Calculated properties

Formula; Symmetry; Theory; Result
La2MgRuO6 (lanthanum magnesium ruthenium oxide); R-3, rhombohedral; r²SCAN; μ_0M_s 0.19 T
C15H18N2O2; P1, triclinic; r2SCAN+rVV10 shifted to the HSE06 gap; "long-wavelength refractive index 1.77; high-frequency dielectric constant ε∞ 3.14; index of refraction at 589 nm 1.84; Δn (long-wavelength limit) 0.396; 589 nm birefringence 0.505; νd 13"